First-principles data

We ran r2SCAN on an In atom (bonded to 6 O; to 5 O without the defect; 3.64 Å from the defect) at an O vacancy (charge 0; the missing O was bonded to 3 In; nearest metals In at 1.3 Å, In at 1.9 Å, In at 2.5 Å, In at 3.6 Å and In at 3.6 Å) in amorphous oxide with a metal composition of In:Ga:Zn = 10:1:1 (remark: not checked against measurements; a learned potential made the glass; includes a lasting rearrangement of the glass; with the core hole its sign may differ) and found that its In 1s BE shift (initial state only) vs. mean In BE of the defect-free film is 0.17 eV and its In 1s binding energy shift in the initial-state approximation, relative to the same atom without the defect is -0.01 eV. We ran r2SCAN on an In atom (bonded to 5 O; to 4 O without the defect; 2.75 Å from the defect) at interstitial H (charge -1; as a hydroxyl; nearest metals Zn at 2.7 Å, In at 2.8 Å, Ga at 2.8 Å, In at 3.0 Å and Zn at 3.1 Å) in InGaZnO4 (amorphous, low density, 5.24 g/cm³) (remark: not checked against measurements; a learned potential made the glass; metals trap two of the electrons, and in HSE06 such forms are almost never as stable as charge +1; includes a lasting rearrangement of the glass; without the cell's charged background, about 0.2 eV higher per unit of positive charge; with the core hole its sign may differ) and found that its In 1s BE shift (initial state only) vs. mean In BE of the defect-free film is 0.02 eV and its In 1s binding energy shift in the initial-state approximation, relative to the same atom without the defect is -0.43 eV. When an In atom (bonded to 5 O; 3.50 Å from the defect) at an O vacancy holding one H (charge -1; as H on metal; the missing O was bonded to 3 In and 1 Ga; nearest metals Ga at 2.3 Å, In at 2.3 Å, In at 2.4 Å, In at 2.5 Å and Zn at 3.1 Å) in amorphous oxide with a metal composition of In:Ga:Zn = 1:2:1 is calculated with r2SCAN (remark: not checked against measurements; a learned potential made the glass; it may ionize in a larger cell; metals trap two of the electrons, and in HSE06 such forms are almost never as stable as charge +1; includes a lasting rearrangement of the glass; without the cell's charged background, about 0.2 eV higher per unit of positive charge; with the core hole its sign may differ), the In 1s BE shift (initial state only) vs. mean In BE of the defect-free film is -0.18 eV and the In 1s binding energy shift in the initial-state approximation, relative to the same atom without the defect is -0.12 eV. We ran r2SCAN on an In atom (bonded to 5 O; to 4 O without the defect; 2.59 Å from the defect) at interstitial H (charge +1; as a hydroxyl; nearest metals In at 2.6 Å, Zn at 2.6 Å, In at 2.7 Å, In at 3.1 Å and In at 3.2 Å) in amorphous In-Zn oxide (In:Zn = 2:1) (remark: not checked against measurements; a learned potential made the glass; includes a lasting rearrangement of the glass; without the cell's charged background, about 0.2 eV higher per unit of positive charge; with the core hole its sign may differ) and found that its In 1s BE shift (initial state only) vs. mean In BE of the defect-free film is 0.34 eV and its In 1s binding energy shift in the initial-state approximation, relative to the same atom without the defect is 0.10 eV. When an In atom (bonded to 6 O; 3.38 Å from the defect) at interstitial H (charge -1; as a hydroxyl; nearest metals Zn at 2.3 Å, Zn at 2.5 Å, In at 2.8 Å, In at 2.8 Å and Zn at 2.9 Å) in amorphous oxide with a metal composition of In:Ga:Zn = 3:1:2 is calculated with r2SCAN (remark: not checked against measurements; a learned potential made the glass; it may ionize in a larger cell; metals trap two of the electrons, and in HSE06 such forms are almost never as stable as charge +1; without the cell's charged background, about 0.2 eV higher per unit of positive charge; with the core hole its sign may differ), the In 1s BE shift (initial state only) vs. mean In BE of the defect-free film is 0.03 eV and the In 1s binding energy shift in the initial-state approximation, relative to the same atom without the defect is 0.28 eV. We ran r2SCAN on an In atom (with a share of the trapped electrons; neighbours O at 2.15, 2.18, 2.19 and 2.20 Å; nearest metal In at 2.97 Å; 2.79 Å from the defect) at interstitial H (charge -1; as a hydroxyl; nearest metals In at 2.5 Å, In at 2.7 Å, In at 2.7 Å, In at 2.7 Å and In at 2.8 Å) in non-crystalline In-Ga oxide of metal composition In:Ga = 3:1 (remark: not checked against measurements; a learned potential made the glass; it may ionize in a larger cell; metals trap two of the electrons, and in HSE06 such forms are almost never as stable as charge +1; without the cell's charged background, about 0.2 eV higher per unit of positive charge; with the core hole its sign may differ) and found that its In 1s BE shift (initial state only) vs. mean In BE of the defect-free film is 0.10 eV and its In 1s binding energy shift in the initial-state approximation, relative to the same atom without the defect is -0.14 eV. When an In atom (bonded to 5 O; to 6 O without the defect; 2.96 Å from the defect) at an O vacancy holding one H (charge +1; as H on metal; the missing O was bonded to 4 In; nearest metals In at 2.0 Å, In at 2.2 Å, In at 2.8 Å, In at 3.0 Å and In at 3.6 Å) in non-crystalline In-Zn oxide of metal composition In:Zn = 5:1 is calculated with r2SCAN (remark: not checked against measurements; a learned potential made the glass; without the cell's charged background, about 0.2 eV higher per unit of positive charge; with the core hole its sign may differ), the In 1s BE shift (initial state only) vs. mean In BE of the defect-free film is 0.08 eV and the In 1s binding energy shift in the initial-state approximation, relative to the same atom without the defect is 0.17 eV. We ran r2SCAN on an In atom (bonded to 5 O; 3.07 Å from the defect) at interstitial H (charge -1; as H on metal; nearest metals Ga at 1.8 Å, In at 1.9 Å, Ga at 2.8 Å, In at 3.1 Å and In at 3.3 Å) in amorphous oxide with a metal composition of In:Ga:Zn = 2:2:1 (remark: not checked against measurements; a learned potential made the glass; usually not the lowest form at this charge; without the cell's charged background, about 0.2 eV higher per unit of positive charge; with the core hole its sign may differ) and found that its In 1s BE shift (initial state only) vs. mean In BE of the defect-free film is -0.62 eV and its In 1s binding energy shift in the initial-state approximation, relative to the same atom without the defect is -0.08 eV. We ran r2SCAN on an In atom (bonded to 5 O; to 6 O without the defect; 2.79 Å from the defect) at interstitial H (charge +1; as a hydroxyl; nearest metals Ga at 2.4 Å, In at 2.7 Å, Ga at 2.8 Å, In at 2.8 Å and In at 2.8 Å) in amorphous oxide with a metal composition of In:Ga:Zn = 4:2:3 (remark: not checked against measurements; a learned potential made the glass; without the cell's charged background, about 0.2 eV higher per unit of positive charge; with the core hole its sign may differ) and found that its In 1s BE shift (initial state only) vs. mean In BE of the defect-free film is 0.35 eV and its In 1s binding energy shift in the initial-state approximation, relative to the same atom without the defect is 0.13 eV. When an In atom (bonded to 5 O; to 6 O without the defect; 3.03 Å from the defect) at an O vacancy (charge +2; the missing O was bonded to 4 In; nearest metals In at 1.9 Å, In at 2.3 Å, In at 2.6 Å, In at 2.8 Å and In at 3.0 Å) in amorphous-phase In2O3 is calculated with r2SCAN (remark: not checked against measurements; a learned potential made the glass; without the cell's charged background, about 0.2 eV higher per unit of positive charge; with the core hole its sign may differ), the In 1s BE shift (initial state only) vs. mean In BE of the defect-free film is 0.21 eV and the In 1s binding energy shift in the initial-state approximation, relative to the same atom without the defect is 0.41 eV. When an In atom (bonded to 5 O; 2.49 Å from the defect) at an O vacancy holding two H (charge +2; as one H on metal and a hydroxyl; the missing O was bonded to 3 In; nearest metals In at 2.0 Å, In at 2.3 Å, In at 2.6 Å, In at 2.9 Å and In at 3.3 Å) in amorphous oxide with a metal composition of In:Ga:Zn = 5:1:6 is calculated with r2SCAN (remark: not checked against measurements; a learned potential made the glass; without the cell's charged background, about 0.2 eV higher per unit of positive charge; with the core hole its sign may differ), the In 1s BE shift (initial state only) vs. mean In BE of the defect-free film is 0.33 eV and the In 1s binding energy shift in the initial-state approximation, relative to the same atom without the defect is 0.38 eV. When an In atom (bonded to 5 O; 3.86 Å from the defect) at an O vacancy holding two H (charge +2; as one H on metal and a hydroxyl; the missing O was bonded to 1 In and 2 Ga; nearest metals Ga at 2.0 Å, In at 2.0 Å, Ga at 2.5 Å, Zn at 3.5 Å and Ga at 3.5 Å) in amorphous oxide with a metal composition of In:Ga:Zn = 2:3:1 is calculated with r2SCAN (remark: not checked against measurements; a learned potential made the glass; without the cell's charged background, about 0.2 eV higher per unit of positive charge; with the core hole its sign may differ), the In 1s BE shift (initial state only) vs. mean In BE of the defect-free film is 0.26 eV and the In 1s binding energy shift in the initial-state approximation, relative to the same atom without the defect is 0.06 eV. We ran r2SCAN on an In atom (bonded to 5 O; 3.98 Å from the defect) at interstitial H (charge +1; as a hydroxyl; nearest metals Zn at 2.2 Å, Zn at 2.3 Å, In at 2.4 Å, Zn at 2.8 Å and In at 2.9 Å) in non-crystalline In-Zn oxide of metal composition In:Zn = 1:1 (remark: not checked against measurements; a learned potential made the glass; without the cell's charged background, about 0.2 eV higher per unit of positive charge; with the core hole its sign may differ) and found that its In 1s BE shift (initial state only) vs. mean In BE of the defect-free film is -0.19 eV and its In 1s binding energy shift in the initial-state approximation, relative to the same atom without the defect is 0.15 eV. When an In atom (with a share of the trapped electrons; neighbours O at 2.20, 2.30 and 2.45 Å; nearest metal Ga at 3.03 Å; 2.65 Å from the defect) at interstitial H (charge -1; as a hydroxyl; nearest metals Zn at 2.4 Å, In at 2.7 Å, In at 2.8 Å, Ga at 2.8 Å and Ga at 3.0 Å) in amorphous In-Ga-Zn oxide (In:Ga:Zn = 1:3:2) is calculated with r2SCAN (remark: not checked against measurements; a learned potential made the glass; it may ionize in a larger cell; metals trap two of the electrons, and in HSE06 such forms are almost never as stable as charge +1; without the cell's charged background, about 0.2 eV higher per unit of positive charge; with the core hole its sign may differ), the In 1s BE shift (initial state only) vs. mean In BE of the defect-free film is 0.09 eV and the In 1s binding energy shift in the initial-state approximation, relative to the same atom without the defect is 0.08 eV. When an In atom (bonded to 5 O; to 6 O without the defect; 3.25 Å from the defect) at interstitial H (charge -1; as H on metal; nearest metals In at 1.7 Å, In at 2.1 Å, Zn at 2.5 Å, In at 3.2 Å and In at 3.4 Å) in amorphous oxide with a metal composition of In:Ga:Zn = 2:1:1 is calculated with r2SCAN (remark: not checked against measurements; a learned potential made the glass; usually not the lowest form at this charge; includes a lasting rearrangement of the glass; without the cell's charged background, about 0.2 eV higher per unit of positive charge; with the core hole its sign may differ), the In 1s BE shift (initial state only) vs. mean In BE of the defect-free film is -0.01 eV and the In 1s binding energy shift in the initial-state approximation, relative to the same atom without the defect is -0.19 eV. We ran r2SCAN on an In atom (bonded to 6 O; 2.74 Å from the defect) (the lower in shift of 2 such) at interstitial H (charge -1; as a hydroxyl; nearest metals Zn at 2.4 Å, Ga at 2.5 Å, In at 2.7 Å, In at 2.7 Å and In at 2.7 Å) in amorphous In-Ga-Zn oxide (In:Ga:Zn = 2:1:3) (remark: not checked against measurements; a learned potential made the glass; metals trap two of the electrons, and in HSE06 such forms are almost never as stable as charge +1; includes a lasting rearrangement of the glass; without the cell's charged background, about 0.2 eV higher per unit of positive charge; with the core hole its sign may differ) and found that its In 1s BE shift (initial state only) vs. mean In BE of the defect-free film is 0.03 eV and its In 1s binding energy shift in the initial-state approximation, relative to the same atom without the defect is -0.07 eV. We ran r2SCAN on an In atom (bonded to 6 O; 3.64 Å from the defect) at interstitial H (charge -1; as a hydroxyl; nearest metals Ga at 2.3 Å, In at 2.4 Å, In at 2.6 Å, Zn at 2.7 Å and In at 2.7 Å) in amorphous oxide with a metal composition of In:Ga:Zn = 4:1:1 (remark: not checked against measurements; a learned potential made the glass; metals trap two of the electrons, and in HSE06 such forms are almost never as stable as charge +1; without the cell's charged background, about 0.2 eV higher per unit of positive charge; with the core hole its sign may differ) and found that its In 1s BE shift (initial state only) vs. mean In BE of the defect-free film is -0.01 eV and its In 1s binding energy shift in the initial-state approximation, relative to the same atom without the defect is 0.07 eV. We ran r2SCAN on an In atom (bonded to 6 O; to 5 O without the defect; 3.40 Å from the defect) at interstitial H (charge -1; as H on metal; nearest metals In at 1.8 Å, Ga at 2.0 Å, Ga at 2.6 Å, Zn at 2.8 Å and In at 3.4 Å) in amorphous oxide with a metal composition of In:Ga:Zn = 5:1:3 (remark: not checked against measurements; a learned potential made the glass; usually not the lowest form at this charge; without the cell's charged background, about 0.2 eV higher per unit of positive charge; with the core hole its sign may differ) and found that its In 1s BE shift (initial state only) vs. mean In BE of the defect-free film is 0.16 eV and its In 1s binding energy shift in the initial-state approximation, relative to the same atom without the defect is 0.00 eV. When an In atom (bonded to 6 O; 3.78 Å from the defect) at interstitial H (charge -1; as H on metal; nearest metals In at 2.0 Å, In at 2.0 Å, In at 2.8 Å, In at 2.9 Å and In at 3.0 Å) in amorphous In-Ga-Zn oxide (In:Ga:Zn = 3:1:1) is calculated with r2SCAN (remark: not checked against measurements; a learned potential made the glass; usually not the lowest form at this charge; includes a lasting rearrangement of the glass; without the cell's charged background, about 0.2 eV higher per unit of positive charge; with the core hole its sign may differ), the In 1s BE shift (initial state only) vs. mean In BE of the defect-free film is -0.39 eV and the In 1s binding energy shift in the initial-state approximation, relative to the same atom without the defect is 0.04 eV. When an In atom (bonded to 5 O and 1 H; to 6 O without the defect; 2.00 Å from the defect) at an O vacancy holding one H (charge -1; as H on metal; the missing O was bonded to 3 In and 1 Ga; nearest metals In at 1.7 Å, Ga at 2.2 Å, In at 2.2 Å, Ga at 2.5 Å and Ga at 3.5 Å) in non-crystalline In-Ga oxide of metal composition In:Ga = 2:1 is calculated with r2SCAN (remark: not checked against measurements; a learned potential made the glass; metals trap two of the electrons, and in HSE06 such forms are almost never as stable as charge +1; without the cell's charged background, about 0.2 eV higher per unit of positive charge; with the core hole its sign may differ), the In 1s BE shift (initial state only) vs. mean In BE of the defect-free film is 0.53 eV and the In 1s binding energy shift in the initial-state approximation, relative to the same atom without the defect is 0.03 eV. When an In atom (with a share of the trapped electrons; neighbours O at 2.11, 2.15 and 2.20 Å; nearest metal In at 2.80 Å; 2.22 Å from the defect) at an O vacancy holding one H (charge -1; as H on metal; the missing O was bonded to 2 In and 2 Ga; nearest metals Ga at 2.0 Å, In at 2.1 Å, In at 2.2 Å, Ga at 2.2 Å and In at 3.5 Å) in amorphous In-Ga-Zn oxide (In:Ga:Zn = 3:2:1) is calculated with r2SCAN (remark: not checked against measurements; a learned potential made the glass; metals trap two of the electrons, and in HSE06 such forms are almost never as stable as charge +1; without the cell's charged background, about 0.2 eV higher per unit of positive charge; with the core hole its sign may differ), the In 1s BE shift (initial state only) vs. mean In BE of the defect-free film is 0.18 eV and the In 1s binding energy shift in the initial-state approximation, relative to the same atom without the defect is 0.21 eV. We ran r2SCAN on an In atom (neighbours O at 2.03, 2.05, 2.12, 2.23 and 2.43 Å; nearest metal Zn at 3.15 Å; 2.76 Å from the defect) at interstitial H (charge +1; as a hydroxyl; nearest metals Zn at 2.4 Å, Zn at 2.5 Å, In at 2.8 Å, Ga at 3.0 Å and In at 3.1 Å) in amorphous In-Ga-Zn oxide (In:Ga:Zn = 2:1:2) (remark: not checked against measurements; a learned potential made the glass; without the cell's charged background, about 0.2 eV higher per unit of positive charge; with the core hole its sign may differ) and found that its In 1s BE shift (initial state only) vs. mean In BE of the defect-free film is 0.46 eV and its In 1s binding energy shift in the initial-state approximation, relative to the same atom without the defect is 0.57 eV.